DFT results

With PBEsol on HSE06 geometries, we obtain for the model's 23 Ge atoms bonded to four O in the amorphous GeO2 in a stack of Ge(001) with an overlayer of GeO2 (remark: atoms' shifts narrowly missed their lab check; one small model of the interface; includes this model's interface dipole) an avg. initial-state Ge 2p CLS vs. mean BE of interior Ge of 0.20 eV, an initial-state Ge 2p XPS shift (minimum, referenced to the average peak position inside the Ge) of 0.01 eV and a maximum initial-state Ge 2p core-level shift relative to the mean line inside the Ge of 0.53 eV.